{"compound": "ScAl3O6", "space_group": "R3", "method": "DFT (PBE)", "electron effective mass m* [m₀]": 0.80}
{"compound": "PbSe2O5", "space_group": "P2_1/c", "system": "uniaxial strain ε = -0.5% along [010]", "method": "r²SCAN+rVV10", "electron effective mass m* [m₀]": 1.65}